Task: estimate the SevenNet-0 (machine-learned potential) result for sodium bismuthate(V) (NaBiO3) [R3c] (input structure in space group R3c).
Answer: enthalpy of formation -1.14 eV per atom

Q: What does DFT (PBEsol) give for Mg14AlGa [Amm2]?
A: The unit-cell edge length a is 10.10 Å, the b-axis length is 6.287 Å, the unit-cell parameter c is 10.83 Å, the calculated density is 2.110 g/cm³, the average distance from each atom to its closest neighbor is 3.061 Å and the minimum first-shell distance around Ga is 3.025 Å.